First-principles data

* Se8 Sn1 W3 [P6̄m2]: GFN1-xTB (tight binding) (remark: doubtful: it relaxed to a cell whose proportions differ from the given one's by over 8%) calculated VBM–CBM gap 0.00 eV
* Ge2 Ni1 Pt1 Ti2 [R3m]: GGA-PBEsol (remark: doubtful) mean high-frequency relative permittivity 20.98, directionally averaged long-wavelength refractive index 4.580